Simulation summary

formula	space group	case	theory	result
CdV2Se4	Fd-3m	-	HSEsol	net magnetic moment 0.57 μB per atom
EuCoInSn3	Cmmm, No. 65	-	PBE+U	lattice constant a 4.466 Å; lattice constant b 32.60 Å; lattice constant c 4.363 Å
CsCu3S2	P-3m1, No. 164	-4.5% uniaxial strain along [1-100], other dimensions held	PBE	lowest optical phonon at the zone centre (negative if imaginary) 54.35 cm⁻¹; mean electronic relative permittivity 5.051; long-wavelength refractive index (mean over directions) 2.248
IrNiGe2	Pmn2_1, No. 31	-	PBE	lattice constant a 3.632 Å; lattice constant b 5.388 Å; lattice constant c 6.140 Å; density 10.95 g/cm³; mean distance to the nearest neighbour 2.430 Å; shortest distance from Ir to its first shell of neighbours 2.430 Å